DFT results

## CoNbScSi<sub>2</sub> (C2/m, no. 12)
r2SCAN results
density of states within about 0.2 eV of the Fermi energy: 0.627 states/eV per atom

## FeMnS<sub>2</sub> (P-4m2, no. 115), -1.5% biaxial strain in the (001) plane, other dimensions held
LDA results
remark: not the ground state
density of states within about 0.2 eV of the Fermi energy: 1.100 states/eV per atom
average electron speed at the Fermi level: 2.122 10⁵ m/s
spin polarization around the Fermi energy: -13.80 %
maximum site-projected spin moment: 0.169 μ_B

## InAu<sub>5</sub> (P4/mmm, no. 123)
rMS-RPBEl results
density of states within about 0.2 eV of the Fermi energy: 0.323 states/eV per atom
energy difference ΔE with respect to the R32 phase: 29.62 meV/atom

## InZn<sub>2</sub>Ni (P6<sub>3</sub>/mmc, no. 194), on the lattice of NiZn2Al
revTPSS results
density of states within about 0.2 eV of the Fermi energy: 0.239 states/eV per atom

## LiCu<sub>2</sub>Au (I-4m2, no. 119), +2.4% biaxial strain in the (110) plane, other dimensions held
LDA results
density of states within about 0.2 eV of the Fermi energy: 0.272 states/eV per atom
average electron speed at the Fermi level: 9.603 10⁵ m/s

## FeIrAs (P-62m)
rSCAN results
density of states within about 0.2 eV of the Fermi energy: 0.550 states/eV per atom
spin polarization around the Fermi energy: -27.17 %
maximum site-projected spin moment: 2.996 μ_B

## AlCu<sub>2</sub>Pt<sub>2</sub>Co (Fmm2, no. 42), at 6 GPa
PBEsol results
density of states within about 0.2 eV of the Fermi energy: 0.810 states/eV per atom
spin polarization around the Fermi energy: -28.69 %
maximum site-projected spin moment: 1.061 μ_B

## SnIrFeMg (F-43m, no. 216)
optB86b-vdW+SOC results
density of states within about 0.2 eV of the Fermi energy: 0.979 states/eV per atom
maximum site-projected spin moment: 0.267 μ_B
largest magnitude of the atomic orbital moment μ<sub>L</sub>: 0.015 μ_B

## Mn<sub>5</sub>Pd<sub>4</sub> (Immm, no. 71)
HLE17 results
remark: not the ground state
density of states within about 0.2 eV of the Fermi energy: 0.531 states/eV per atom
spin polarization around the Fermi energy: -56.18 %
maximum site-projected spin moment: 4.207 μ_B

## CdNi<sub>3</sub> (Pmm2, no. 25)
r2SCAN results
density of states within about 0.2 eV of the Fermi energy: 1.040 states/eV per atom
average electron speed at the Fermi level: 2.607 10⁵ m/s
spin polarization around the Fermi energy: -63.27 %
maximum site-projected spin moment: 0.708 μ_B

## MoNi5Al4 (P4/mmm)
MS2 results
density of states within about 0.2 eV of the Fermi energy: 0.599 states/eV per atom

## AgPt<sub>5</sub>Se (P4/mmm, no. 123)
SG4 results
density of states within about 0.2 eV of the Fermi energy: 0.572 states/eV per atom

## CuCaF<sub>6</sub> (R-3, no. 148)
vdW-DF-C09 results
remark: doubtful: the average over energy may be far from the value at the Fermi level itself, and can even change the other way
density of states within about 0.2 eV of the Fermi energy: 0.652 states/eV per atom

## Sc3TlO (Pm-3m)
PBEsol results
density of states within about 0.2 eV of the Fermi energy: 0.612 states/eV per atom
modulus of rigidity (Hill average): 69.88 GPa
isotropic Young's modulus in the Voigt–Reuss–Hill (VRH) scheme: 172.9 GPa
elastic stiffness coefficient c<sub>11</sub>: 203.9 GPa
elastic stiffness coefficient c<sub>12</sub>: 62.50 GPa
elastic stiffness coefficient c<sub>44</sub>: 69.36 GPa

## PtHf<sub>3</sub> (Pm-3n, no. 223), on the lattice of Ti3Pt
r2SCAN results
density of states within about 0.2 eV of the Fermi energy: 0.876 states/eV per atom

## Si<sub>3</sub>C<sub>2</sub> (I-4m2, no. 119)
LDA results
density of states within about 0.2 eV of the Fermi energy: 0.410 states/eV per atom